crystal, symmetry, case, theory, remark, ²⁷Al isotropic hyperfine coupling constant [MHz], axial part b of the aluminum-27 hyperfine interaction (A∥ = A_iso + 2b) [MHz]
theta-aluminum oxide, -, "substitutional F on the O site adjacent to an O vacancy (F_O–V_O), charge 0, spin 1/2, on the O site with 3 Al at a mean 1.83 Å and the O site with 3 Al at a mean 1.79 Å, about C1 symmetry, nucleus: Al with 5 O at 1.88 to 2.04 Å, 2.84 Å from the atom with the most spin", r²SCAN on HSE06 geometries, the isotropic part lacks core polarization, 577, 21.5
wurtzite aluminum nitride, "P6₃mc, hexagonal", "substitutional O on the N site adjacent to substitutional O on the N site (O_N–O_N), charge -1, spin 1/2, about C1 symmetry, nucleus: Al with 3 N at 1.94 to 1.98 Å and 1 Al at 2.54 Å, 3.0 Å from the atom with the most spin", PBEsol on HSE06 geometries, this charge is never the stable one; the isotropic part lacks core polarization, -31.7, 10.4